formula	symmetry	case	functional	result
C22H40N6NiO2	P-1	-	r²SCAN+rVV10	conduction-band density-of-states effective mass 13 m_e; effective density of states in the conduction band at 300 K 1.2e+21 per cm³; spacing of the two lowest conduction bands in the spin channel of the CBM 0.23 eV; energy offset to the CBM of the other spin channel 0.52 eV; density of states effective mass of holes 11 m_e; N_V (300 K) 8.8e+20 per cm³
Y2MgS4	Cmc21	-	r²SCAN shifted to the HSE06 gap	calculated offset of the absorption onset above the band gap 0.90 eV; photon energy at which the direct absorption coefficient reaches 10 μm⁻¹ 3.85 eV; linear absorption coefficient (direct transitions, 589 nm) 0.00 per μm; ideal solar cell efficiency η (thickness L = 0.5 μm, direct absorption) 3.5 %
CsIO3	Pmn21	-	r²SCAN shifted to the HSE06 gap	photon energy at which the direct absorption coefficient reaches 1 μm⁻¹ 4.27 eV; calculated offset of the absorption onset above the band gap 0.04 eV; photon energy at which the direct absorption coefficient reaches 10 μm⁻¹ 4.83 eV; linear absorption coefficient (direct transitions, 589 nm) 0.00 per μm; ideal solar cell efficiency η (thickness L = 0.5 μm, direct absorption) 0.0 %
Al3CrS6	R3	-	DFT (r2SCAN)	single-crystal elastic constant C15 -2.2 GPa
Fr₂PuSe₃	C2/m	-	r²SCAN+rVV10	shortest Pu–Se bond length 2.87 Å; shortest Fr–Se bond length 3.43 Å
CaRhBN	P4/nmm	-	DFT (r2SCAN)	ΔE_f -1.01 eV/atom
Zn₉Mn₃(PO₄)₈	P1̄	-	hybrid DFT (HSE06)	largest absolute integrated magnetization in any Mn atomic sphere 4.24 μB
Sc₁₂Fe₆Ga	Im3̄	-	DFT (r2SCAN)	Fermi-level DOS projected onto Sc 3d orbitals (per eV per Sc atom) 0.80; Fermi-level DOS projected onto Fe 3d orbitals (per eV per Fe atom) 0.64; Fermi-level DOS projected onto Ga 4s orbitals (per eV per Ga atom) 0.009; Fermi-level DOS projected onto Ga 4p orbitals (per eV per Ga atom) 0.31
Cu₂CdO₃	Pmmn	-	r²SCAN+U	3d orbital population per Cu atom (occupied states) 9.2; Cu 3d-band center vs. VBM (occupied states) -3.55 eV; 4d orbital population per Cd atom (occupied states) 9.9; Cd 4d-band center vs. VBM (occupied states) -6.98 eV; 2p orbital population per O atom (occupied states) 5.2; O 2p-band center vs. VBM (occupied states) -2.98 eV
C₁₂H₂₈Cd₃N₃₀O₂	C2	-	hybrid DFT (HSE06)	calculated energy gap 4.23 eV
Nb4Mo3Re	Pmmm	-	DFT (r2SCAN)	shortest Nb–Mo bond length 2.77 Å; shortest Nb–Re bond length 2.77 Å
V3Ru5	Pbam	-	DFT (r2SCAN)	Bader partial charge averaged over V sites 1.17 e; Bader partial charge averaged over Ru sites -0.70 e
Ba₂YCu₂InO₇	P4/mmm	-	r²SCAN+U	ΔE_f -2.26 eV/atom
YBi₃Ti₃O₁₂	Pc	-	DFT (r2SCAN)	m_e* 1.30 m_e
Sr2GaSi	P21/m	-	DFT (r2SCAN)	atomic volume 29.4 A^3/atom
VGeSb	P4/nmm	recoil-free γ-ray resonance absorption by antimony-121	DFT (r2SCAN)	Sb Mössbauer isomer shift with respect to InSb 0.20 mm/s; quadrupolar coupling constant at the Sb nucleus -2.01 mm/s; principal EFG component V_zz at the Sb site 4.59 ×10²¹ V/m²; asymmetry parameter η of the Sb EFG tensor 0.00
V5GeB2	I4/mcm	-	DFT (r2SCAN)	intraband plasma frequency 2.98 eV; root-mean-square Fermi velocity 2.98 ×10⁵ m/s; ρ·λ 17.1 ×10⁻¹⁶ Ω m²; smallest intraband plasma frequency 2.90 eV; plasma frequency along the direction where it is highest 3.14 eV; best-axis ρλ 16.1 ×10⁻¹⁶ Ω m²
CeCr4S8	R-3m	-	DFT (r2SCAN)	atomic volume 20.2 A^3/atom
RhAsP	P21/c	-	r²SCAN shifted to the HSE06 gap	b-axis refractive index at 589 nm 4.68; refractive index at 589 nm in a direction 17° from the a axis 4.60; refractive index n for 589 nm light polarised at 40° to the c axis 5.38
CrFeP₂	Pmc2₁	-	DFT (r2SCAN)	intraband plasma frequency 1.24 eV; root-mean-square Fermi velocity 2.29 ×10⁵ m/s; ρ·λ 77.2 ×10⁻¹⁶ Ω m²; smallest intraband plasma frequency 0.46 eV; plasma frequency along the direction where it is highest 1.61 eV; best-axis ρλ 48.4 ×10⁻¹⁶ Ω m²
CaBi2TcO6	P21/c	-	hybrid DFT (HSE06)	calculated energy gap 2.75 eV
YPt3Cu2	P6/mmm	-	DFT (r2SCAN)	average interband dielectric loss factor ε″ over the 800–2500 nm band 39
Zr₄SbN₂S	P6̄m2	-	DFT (r2SCAN)	imaginary dielectric function ε_2 (interband only) at 3 eV 12; imaginary dielectric function ε_2 (interband only) at 5 eV 7.1
Rb4Mg3VF12	Im-3m	-	r²SCAN+U shifted to the HSE06 gap	photon energy at which the direct absorption coefficient reaches 10 μm⁻¹ 9.68 eV; linear absorption coefficient (direct transitions, 589 nm) 0.00 per μm; ideal solar cell efficiency η (thickness L = 0.5 μm, direct absorption) 0.0 %